Calculations on the (11-20) surface of YPt2Al (R-3m) (4.3 Å film) with DFT-HSE06 yield a work function of 4.24 eV.
With r²SCAN+rVV10, we obtain for the (010) surface of Ni2AlP (P21/c) (8.2 Å film) a work function of 4.77 eV.